[r²SCAN] HgGeSe in #31, (110) face, 13.3-Å-thick slab (remark: doubtful: it includes the strain energy of another functional's geometry): surface energy = 0.2 J/m²
[GGA-PBEsol] BaY2NiO5 in #71, (100) face, 3.7-Å-thick slab (remark: not the ground state): surface energy = 1.1 J/m²